low-density amorphous structure of InGaZnO4 at 5.24 grams per cubic centimetre, O atom (bonded to 2 In and 1 Ga; to 3 In and 1 Ga without the defect; 1.62 Å from the defect) at an O vacancy holding two H (charge +2; as one H on metal and a hydroxyl; the missing O was bonded to 2 Ga and 1 Zn; nearest metals Ga at 1.9 Å, Ga at 1.9 Å, Zn at 2.6 Å, In at 3.6 Å and Ga at 3.8 Å)
functional: r2SCAN
remark: such values missed their lab check; a learned potential made the glass
quadrupole coupling C_Q of ¹⁷O: -2.17 MHz
field-gradient asymmetry η: 0.75